DFT results

Formula  System  Theory  Remark  out-of-plane polarization change ΔP_⊥ under a field of 1 MV/cm applied in the softer sense [μC/cm2]  Energy stored per unit volume at a through-thickness field of 1 MV/cm of the softer polarity [J/cm³]
perovskite SrTiO3 with 4 Ba for Sr in 8 formula units  one quasi-random cell, (111) film clamped to the lattice of SrRuO3, space group Cc, pseudocubic axes a ≤ b ≤ c, single domain at 0 K and fixed strain  r2SCAN+rVV10 with PBEsol's Born charges and ε∞  this method missed its lab check; for one orientation of the dopants; seems to include a switch that may be irreversible; the cell is polar, so this may be a frozen ferroelectric's response; r2SCAN+rVV10 missed a lab check of how strain shifts anatase's soft mode; omits the quantum motion that keeps real SrTiO3 non-polar  56.36  2.66